With GGA-PBEsol, we obtain for CsLaS₂ (P6₃/mmc) a cell volume per atom of 31.4 Å³/atom.
With HISS, we obtain for MgAu₂Sn (P4/mmm) a cell volume per atom of 19.2 Å³/atom.
With DFT-LDA, we obtain for ZrAuIn (F4̄3m) (-0.75% biaxial strain in the (111) plane) a cell volume per atom of 21.2 Å³/atom.
With r²SCAN, we obtain for Li₂In₂STe₃ (C2) a cell volume per atom of 30.4 Å³/atom.
Calculations on AgCu₂AsTe₄ (I4̄2m) (-1.6% biaxial strain in the (001) plane) with r2SCAN+D3(BJ) yield a cell volume per atom of 27.2 Å³/atom.
Calculations on NbMo2Ru9 (P-3m1) with HSE yield a cell volume per atom of 13.9 Å³/atom.
Calculations on RbCsAg3AuP2 (Cm) with HSE yield a cell volume per atom of 33.6 Å³/atom.
Calculations on CsRbCd₂P₂ (P4mm) (+0.8% biaxial strain in the (001) plane) with HSE yield a cell volume per atom of 29.5 Å³/atom.
With MACE-MPA-0 (machine-learned potential), we obtain for Sc2Rh2Zn (Immm) a cell volume per atom of 17.8 Å³/atom.
With GGA-PBEsol, we obtain for NiZnGa (P4₂/mmc) a cell volume per atom of 14.6 Å³/atom.
With MS-PBEl, we obtain for CaAuCuGe2 (I-4m2) a cell volume per atom of 18.9 Å³/atom.
With SevenNet-0 (machine-learned potential), we obtain for In₃Ga₂P₄As (Imm2) (-0.5% biaxial strain in the (001) plane) a cell volume per atom of 24.4 Å³/atom.
With DFT-LDA, we obtain for K₃AuSeS (R3c) a cell volume per atom of 30.6 Å³/atom.
Calculations on MgTiN₂ (R3̄m) (+1% biaxial strain in the (0001) plane) with HSE yield a cell volume per atom of 9.8 Å³/atom.
With GGA-PBEsol, we obtain for SnGe5Si2 (Cmm2) (+4.5% biaxial strain in the (001) plane) a cell volume per atom of 24.6 Å³/atom.
With r²SCAN, we obtain for SrNiAgSi₂ (F222) a cell volume per atom of 18.2 Å³/atom.
With r2SCAN+rVV10, we obtain for VTiTaC3 (C2) a cell volume per atom of 10.0 Å³/atom.
With r2SCAN-L, we obtain for SrLaNb₂O₆ (I4̄2m) a cell volume per atom of 13.2 Å³/atom.
With rVV10, we obtain for SrNiCuSi (R3m) a cell volume per atom of 19.4 Å³/atom.
Calculations on BaZn₄La (F4̄3m) with LAK yield a cell volume per atom of 24.6 Å³/atom.
With PET-OMat-S (machine-learned potential), we obtain for ordered PbGe₀.₅Sn₀.₅ (R3̄m) a cell volume per atom of 36.8 Å³/atom.
Calculations on NbV₂C₂ (R3̄m) with r²SCAN yield a cell volume per atom of 11.1 Å³/atom.
Calculations on B2NP (Pmc21) (+1.2% biaxial strain in the (001) plane) with r²SCAN yield a cell volume per atom of 8.9 Å³/atom.
Calculations on Cd₄MgSe₂Te₃ (Imm2) with r2SCAN+rVV10 yield a cell volume per atom of 31.8 Å³/atom.